{"formula": "CH5NTeZn", "sg": "Pbca, no. 61", "xc": "r2SCAN+rVV10", "electrons per atom (filled shells, N 2p)": 3.9, "band centre from the valence band top (filled shells, N 2p) [eV]": -6.29, "electrons per atom (filled shells, H 1s)": 0.5, "band centre from the valence band top (filled shells, H 1s) [eV]": -6.26, "electrons per atom (filled shells, Zn 3d)": 10, "band centre from the valence band top (filled shells, Zn 3d) [eV]": -6.03}